Computed values

Within PBEsol+DMFT, CoNi5 [Cmmm] is found to have a largest long-lived d-shell local moment in the paramagnetic state of 1.325 μB, a maximum instantaneous local moment of a d shell of 1.765 μB and a quasiparticle mass enhancement factor m*/mb of 2.569.
Ag2SnS2Te [Cmc21, #36] (+1.5% strain along the [100] axis, no transverse cell relaxation) was studied in HSE06 hybrid DFT, where its ⟨dNN⟩ equals 2.518 Å, its minimum distance from S to its nearest neighbors equals 2.383 Å and its longest S bond length in the first coordination shell equals 2.597 Å.
AgCu3 [P4/nmm] was studied in rSCAN (remark: doubtful: it includes the strain energy of another functional's geometry), where its enthalpy of formation equals 0.05 eV per atom.
Within SOGGA, Ti6ZnGa [Pm-3, #200] ((001) in-plane biaxial strain of +3%) is found to have an average volume per atom of 16.2 Å^3/atom.
Ga4In3P5As2 [R3m] (-3% biaxial strain in the (0001) plane) was studied in r2SCAN meta-GGA, where its average volume per atom equals 22.2 Å^3/atom.
Within PET-OMAD-S (machine-learned potential), In4BSb2As3 [R3m] is found to have a lowest q = 0 optical phonon frequency ν_opt (minus sign if imaginary) of 27.37 cm⁻¹.
Within r2SCAN meta-GGA, Rb2MnI6 [Fm-3m, #225] is found to have an average volume per atom of 40.4 Å^3/atom.
Within r2SCAN+D3(BJ), W3Se3S2Te [Cm] (+4.5% shear strain between [100] and [010]) is found to have a theoretical energy gap of 0.90 eV.
Cr3Rh13 [Amm2, #38] was studied in DFT (PBEsol) (remark: doubtful), where its maximum spin magnetic moment on a single atom equals 1.233 μB.
Within MACE-MPA-0 (machine-learned potential), ordered Hf1.5Ti1.5Ir [R32, #155] (remark: doubtful: it relaxed to a cell whose proportions differ from the given one's by over 8%; without LO-TO splitting) is found to have a highest Γ-point phonon frequency of 227 cm⁻¹.
Within optB86b-vdW, ordered MnGa0.5Al0.5 [P4/mmm, #123] is found to have an average volume per atom of 12.5 Å^3/atom.
CuSF [C2/m, #12] was studied in r2SCAN+D3(BJ), where its enthalpy of formation equals -0.80 eV per atom.
Nb2Ge3 [C2/m] was studied in PET-OMat-S (machine-learned potential), where its lowest q = 0 optical phonon frequency ν_opt (minus sign if imaginary) equals 88.61 cm⁻¹.
infinite-layer SrCuO2 [P4/mmm] (-2.4% biaxial strain in the (100) plane) was studied in DFT (PBEsol), where its density of electronic states g(E) within roughly 0.2 eV on either side of the Fermi level equals 0.178 states/eV per atom, its average vF equals 6.718 10⁵ m/s, its total energy per atom referenced to zero strain equals 10.86 meV atom⁻¹ and its direction-averaged in-plane stress σip (positive for tension) equals -5.885 GPa.
MgFe2O4 [Fd-3m, #227] was studied in MGGAC (remark: not the ground state), where its magnetic moment equals 1.43 μ_B/atom. When MgFe2O4 (Fd-3m) is measured, the saturation moment per atom is 0.157 μB (spinel, 0 K).
NbPt3 [I4/mmm, #139] ((001) in-plane biaxial strain of -1.2%) was studied in r2SCAN meta-GGA, where its average vF equals 5.082 10⁵ m/s, its total energy per atom referenced to zero strain equals 4.969 meV atom⁻¹ and its direction-averaged in-plane stress σip (positive for tension) equals -4.327 GPa.